DFT results

- ScRh3 in Pm-3m, (311) surface, 3.5 Å film: r²SCAN γ$_{surf}$ 2.38 J/m2
- Nb$_{3}$Ti$_{3}$Zr(110) slab in P2$_{1}$/m, 7.7 Å thick film: vdW-DF-cx electron work function 3.11 eV
- Mg$_{2}$O$_{4}$V in Fd$\bar{3}$m, Cl$_\text{O}$ defect, 12.5% Cl doping: r²SCAN (remark: doubtful: the run may have ended in a false, metastable or unconverged electronic or spin state) DOS within ~0.4 eV of E$_{F}$ 0.340 states/eV per atom, maximum spin magnetic moment on a single atom 1.430 μB
- CoPt$_{2}$(110) slab in I4/mmm, 3.8 Å thick film: HSE (remark: doubtful: it includes the strain energy of another functional's geometry) γ$_{surf}$ 2.12 J/m2
- Al$_{5}$CdGa$_{5}$O$_{16}$ in Cm, Zn$_\text{Ga}$ defect (site 3 of 4), 1 of 5 replaced: r2SCAN+D3(BJ) ΔE$_{sub}$ 3.03 eV
- In$_{2}$MgTe$_{4}$ in Ama2: PET-OMAD-S (machine-learned potential) V/N 34.4 Å³/atom
- AlCaSiZn$_{2}$, (100)-oriented film, approximately 12 Å in thickness, {100}-oriented in the parent tetragonal frame, strontium in place of the outermost calcium: r²SCAN electron work function 3.66 eV
- CPtSc$_{3}$ in Imma, neutral v$_\text{Sc}$ defect (15-fold site), 30 atoms per supercell, pure elements as reference: r2SCAN+D3(BJ) ΔE$_{f}$ 3.64 eV
- AlNb$_{2}$Sc in P4/mmm, Mg$_\text{Sc}$ defect, 1 of 8 replaced: r²SCAN ΔE$_{sub}$ 0.69 eV
- Ag$_{2}$GeS$_{2}$Se in Cmc2$_{1}$: r²SCAN V/N 23.5 Å³/atom
- CoLi$_{2}$S$_{4}$Sn in Pc, Na$_\text{Li}$ defect (site 2 of 2), 1 of 8 replaced: N12 (remark: doubtful: it includes the strain energy of another functional's geometry) ΔE$_{sub}$ 0.39 eV
- pyrite IrO$_{2}$, H$_\text{O}$ defect, 12.5% H doping: optB86b-vdW DOS within ~0.4 eV of E$_{F}$ 0.527 states/eV per atom
- Cd$_{5}$MgS$_{6}$ in P3m1, Te$_\text{S}$ defect (site 2 of 6), 1 of 18 replaced: DFT-LDA (remark: doubtful: it includes the strain energy of another functional's geometry) ΔE$_{sub}$ 0.85 eV
- ordered ScTe$_{0.5}$Se$_{0.5}$(10$\bar{1}$0) slab in R$\bar{3}$m, 11.4 Å thick film: r2SCAN+D3(BJ) DOS within ~0.2 eV of E$_{F}$ 0.704 states/eV per atom
- NbTa$_{2}$W$_{3}$ in Cmmm: HSE12 calculated VBM–CBM gap 0.00 eV
- γ-CMo, Rh$_\text{Mo}$ defect, 1 of 18 replaced: r2SCAN+SOC ΔE$_{sub}$ 1.89 eV